Calculated properties

tetragonal MnInGe (space group I4mm, no. 107); DFT-r2SCAN (remark: doubtful); density 7.085 g/cm3
Ba2Zn7Ga (space group P-4m2); DFT-r2SCAN; density 6.060 g/cm3; average nearest-neighbor distance ⟨d_NN⟩ 2.778 Å; a 4.495 Å; lattice parameter c 10.88 Å; mean Ga-site bond distance (CN = 4) 2.635 Å
orthorhombic Lu5TiZn6 (space group Immm, no. 71); DFT-r2SCAN; density 9.188 g/cm3; average nearest-neighbor distance ⟨d_NN⟩ 2.898 Å; a 4.828 Å; b-axis length 6.800 Å; lattice parameter c 14.48 Å; mean Lu-site bond distance (CN = 14) 3.157 Å
tetragonal W2RuCu (space group P4/mmm, no. 123); DFT-r2SCAN; density 15.51 g/cm3; average nearest-neighbor distance ⟨d_NN⟩ 2.704 Å; a 3.824 Å; lattice parameter c 3.897 Å; mean Cu-site bond distance (CN = 12) 2.721 Å
rhombohedral Cd4Be3S6Se (space group R3m, no. 160); DFT-HSE06; density 4.255 g/cm3; average nearest-neighbor distance ⟨d_NN⟩ 2.298 Å; a 3.842 Å; lattice parameter c 68.52 Å; mean Be-site bond distance (CN = 4) 2.251 Å
hexagonal Zr4LiC2Bi (space group P-6m2, no. 187); DFT-r2SCAN; density 6.569 g/cm3; average nearest-neighbor distance ⟨d_NN⟩ 2.548 Å; a 3.388 Å; lattice parameter c 15.38 Å; mean Li-site bond distance (CN = 6) 3.388 Å
orthorhombic Sn3SiO8 (space group C222, no. 21); DFT-HSE06; density 5.831 g/cm3; average nearest-neighbor distance ⟨d_NN⟩ 1.899 Å; a 5.456 Å; b-axis length 9.746 Å; lattice parameter c 5.486 Å; mean Si-site bond distance (CN = 6) 1.830 Å
triclinic Ag2Al2STe3 (space group P1, no. 1), ordering with P1 symmetry, 42% of pairs unlike; DFT-HSE06; density 5.037 g/cm3; average nearest-neighbor distance ⟨d_NN⟩ 2.520 Å; a 7.286 Å; b-axis length 7.294 Å; lattice parameter c 8.820 Å
hexagonal MgAu5 (space group P-62m, no. 189); DFT-r2SCAN; density 16.02 g/cm3; average nearest-neighbor distance ⟨d_NN⟩ 2.888 Å; a 5.044 Å; lattice parameter c 4.747 Å; mean Au-site bond distance (CN = 12) 2.912 Å
NaCl-type yttrium monoselenide, -0.8% strain applied along the [001] axis; DFT-r2SCAN; density 5.870 g/cm3; average nearest-neighbor distance ⟨d_NN⟩ 2.857 Å; minimum distance from Y to its nearest neighbors 2.857 Å; distance from yttrium to the furthest atom in its first coordination sphere 2.883 Å; mean ε_trans 0.096 %
Sc12AlSn3 (space group P4/mmm); DFT-r2SCAN; density 4.222 g/cm3; average nearest-neighbor distance ⟨d_NN⟩ 3.151 Å; a 4.487 Å; lattice parameter c 18.02 Å; mean Sc-site bond distance (CN = 12) 3.177 Å
tetragonal BaPd2Si2 (space group P4/nmm, no. 129); DFT-PBEsol; density 6.969 g/cm3; average nearest-neighbor distance ⟨d_NN⟩ 2.652 Å; a 4.337 Å; lattice parameter c 10.29 Å; mean Ba-site bond distance (CN = 18) 3.408 Å
rhombohedral Hg6S5Te (space group R3, no. 146); DFT-r2SCAN; density 7.483 g/cm3; average nearest-neighbor distance ⟨d_NN⟩ 2.584 Å; a 7.396 Å; lattice parameter c 20.96 Å; mean Hg-site bond distance (CN = 4) 2.622 Å
InSb (space group R-3m); DFT-PBEsol; density 7.136 g/cm3; average nearest-neighbor distance ⟨d_NN⟩ 3.019 Å; a 4.264 Å; lattice parameter c 10.49 Å; mean In-site bond distance (CN = 3) 3.019 Å [experiment: InSb (zincblende, F-43m): density 5780 kg/m³ (298 K)]
TiMoWO9 (space group P4mm); DFT-r2SCAN; density 4.643 g/cm3; a 3.789 Å
hexagonal Lu6IrTeSe (space group P-62c, no. 190); DFT-r2SCAN; density 11.12 g/cm3; average nearest-neighbor distance ⟨d_NN⟩ 2.960 Å; a 7.987 Å; lattice parameter c 7.828 Å; mean first-shell distance ⟨R⟩ for the Lu site 3.266 Å
hexagonal Ta2WPtSe8 (space group P-6m2, no. 187); r²SCAN+D3(BJ); density 8.831 g/cm3; average nearest-neighbor distance ⟨d_NN⟩ 2.564 Å; a 3.423 Å; lattice parameter c 25.44 Å; mean Pt-site bond distance (CN = 6) 2.529 Å
Ta5MoCo4 (space group P4/mmm); DFT-r2SCAN; density 14.11 g/cm3; average nearest-neighbor distance ⟨d_NN⟩ 2.658 Å; a 3.176 Å; lattice parameter c 14.42 Å; mean Ta-site bond distance (CN = 14) 2.845 Å
tetragonal Ag2Al (space group I4/mmm, no. 139); DFT-r2SCAN; density 8.223 g/cm3; average nearest-neighbor distance ⟨d_NN⟩ 2.730 Å; a 3.267 Å; lattice parameter c 9.185 Å; mean Ag-site bond distance (CN = 8) 2.794 Å [experiment: Ag2Al (Mg type (hP2), P63/mmc): density 8.12 g/cm³]
cubic K2SrPbI6 (space group Fm-3m, no. 225); DFT-HSE06; density 3.620 g/cm3; average nearest-neighbor distance ⟨d_NN⟩ 3.445 Å; a 12.77 Å; mean Sr-site bond distance (CN = 6) 3.212 Å
cubic ZrPdAgTl (space group F-43m, no. 216); DFT-r2SCAN; density 11.20 g/cm3; average nearest-neighbor distance ⟨d_NN⟩ 2.906 Å; a 6.711 Å; mean Ag-site bond distance (CN = 8) 2.906 Å
metacinnabar (mercury sulfide); r²SCAN+D3(BJ); density 7.495 g/cm3; average nearest-neighbor distance ⟨d_NN⟩ 2.558 Å; a 5.908 Å; minimum nearest-neighbour distance for Hg 2.558 Å [experiment: density 7.73 g/cm³ (β (black), powder), a = 5.85 Å (zincblende, 300 K)]
Fe3Rh2PdNi6 (space group Pmm2); DFT-PBEsol; density 9.896 g/cm3; average nearest-neighbor distance ⟨d_NN⟩ 2.504 Å; a 3.583 Å; b-axis length 3.602 Å; lattice parameter c 10.81 Å; mean Rh-site bond distance (CN = 12) 2.566 Å
tetragonal Mg2NaAlTe4 (space group I-42m, no. 121); DFT-PBEsol; density 3.774 g/cm3; average nearest-neighbor distance ⟨d_NN⟩ 2.711 Å; a 6.754 Å; lattice parameter c 11.75 Å; mean Na-site bond distance (CN = 4) 3.023 Å